Q: What does r²SCAN give for Ti8CN7 (space group Fm-3m, no. 225)?
A: The K0 is 293 GPa.

Task: estimate the r²SCAN result for AlPd2Y (space group P63/mmc, no. 194).
Answer: K0 113 GPa

Task: estimate the r²SCAN result for InPt5 (space group Cmmm, no. 65).
Answer: K0 234 GPa

Q: What does r²SCAN+rVV10 give for Pb2Cd2SbP3 (space group C2, no. 5)?
A: The K0 is 53 GPa.

Q: What does r²SCAN give for TiCa4N4 (space group P-1, no. 2)?
A: The K0 is 97 GPa.

Task: estimate the r²SCAN+rVV10 result for Ba2IrO5 (space group Pnma).
Answer: K0 98 GPa

Task: estimate the r²SCAN+rVV10 result for Na4AsO5H (space group Pnma, no. 62).
Answer: K0 54 GPa

Q: What does GGA-PBEsol give for Mo5Ge3 (space group I4/mcm)?
A: The K0 is 236 GPa.

Task: estimate the r²SCAN+rVV10 result for Gd5Y3O12 (space group I212121).
Answer: K0 147 GPa

Q: What does r²SCAN give for Mo7W5 (space group P2/m, no. 10)?
A: The K0 is 292 GPa.

Task: estimate the r²SCAN+rVV10 result for MoO3-II (space group P21/m).
Answer: K0 61 GPa

Task: estimate the r²SCAN result for Hf2NaN3 (space group Cmcm, no. 63).
Answer: K0 133 GPa

Q: What does r²SCAN+rVV10 give for SnPbTeSe (space group R3m, no. 160)?
A: The K0 is 43 GPa.

Q: What does r²SCAN+rVV10 give for NaGaO2 (space group R-3m)?
A: The K0 is 141 GPa.

Q: What does r²SCAN give for Mo5W2 (space group R-3m, no. 166)?
A: The K0 is 286 GPa.

Q: What does r²SCAN give for ScCo2Ga (space group Fm-3m)?
A: The K0 is 106 GPa.